Compound  Space group  Case  Theory  Remark  Result
CdTe  P6_3/mmc, hexagonal  -  revTPSS  doubtful  mean density of states in a window of roughly ±0.2 eV centred on EF 0.181 states/eV per atom
AgPd2FeO4  C2/m  -3% biaxial strain in the (001) plane  GGA-PBE  -  mean density of states in a window of roughly ±0.2 eV centred on EF 0.572 states/eV per atom; near-EF spin polarization -20.14 %; maximum spin magnetic moment on a single atom 1.779 μ_B
FeCoPd  P3m1  -2% uniaxial strain along [0001]  GGA-PBEsol  -  mean density of states in a window of roughly ±0.2 eV centred on EF 1.156 states/eV per atom; average Fermi velocity 2.485 10⁵ m/s; near-EF spin polarization -70.97 %; maximum spin magnetic moment on a single atom 2.717 μ_B; E(ε) − E(0) 3.253 meV atom⁻¹; stress along the uniaxial loading direction (positive for tension) -4.175 GPa
VS2  -  free-standing 2D crystal  DFT-LDA  doubtful  mean density of states in a window of roughly ±0.2 eV centred on EF 0.776 states/eV per atom; maximum spin magnetic moment on a single atom 0.000 μ_B